Ca2PbF6 (space group P-3m1, trigonal)
functional: GGA-PBEsol
elastic constant C13: 63.86 GPa
elastic constant C33: 123.6 GPa
elastic constant C44: 40.36 GPa

NbHfC2 (space group P4/mmm, tetragonal)
functional: GGA-PBE
elastic constant C13: 107.5 GPa
elastic constant C33: 605.6 GPa
elastic constant C44: 178.4 GPa
Poisson's ratio (Hill average): 0.200
longitudinal speed of sound in a polycrystal: 7.195 km/s
transverse speed of sound in a polycrystal: 4.408 km/s

In2Te5 (space group I4/m)
functional: GGA-PBEsol
elastic constant C13: 8.80 GPa
elastic constant C33: 54.34 GPa
elastic constant C44: 12.28 GPa
Poisson's ratio (Hill average): 0.197
longitudinal speed of sound in a polycrystal: 2.563 km/s
transverse speed of sound in a polycrystal: 1.575 km/s

CdAgHf2 (space group P4mm, tetragonal)
functional: GGA-PBEsol
elastic constant C13: 103.7 GPa
elastic constant C33: 140.9 GPa
elastic constant C44: 83.28 GPa
Poisson's ratio (Hill average): 0.308
longitudinal speed of sound in a polycrystal: 3.929 km/s
transverse speed of sound in a polycrystal: 2.071 km/s